DFT results

## zinc-blende BP in F-43m, electrons
r2SCAN with spin–orbit coupling results
Seebeck coefficient at 300 K and a carrier concentration of 1e+18 cm⁻³: -532 μV/K
Seebeck coefficient at 300 K and a carrier concentration of 1e+19 cm⁻³: -336 μV/K
Seebeck coefficient at 300 K and a carrier concentration of 1e+20 cm⁻³: -154 μV/K
Seebeck coefficient at 300 K and a carrier concentration of 1e+21 cm⁻³: -39 μV/K

## AuTe2Cl in Cmcm
r2SCAN+rVV10 results
E_form: -0.35 eV per atom